First-principles data

compound & system & functional & lowest Wiberg bond order from In to the ligand's O on N & highest Wiberg bond order from In to the ligand's O on N & lowest Wiberg index between indium and an aqua ligand & largest In–O(water) Wiberg bond index \\
\hline
aqueous species In(NH2OH)2(H2O)4³⁺ & octahedral, singlet, ligand bound by 2 O on N, protonated at amine N ×2; ligand, in any protonation state: hydroxylamine & ωB97M-V/SMD//B3LYP-D4 with no outer waters & 0.41 & 0.45 & 0.28 & 0.32 \\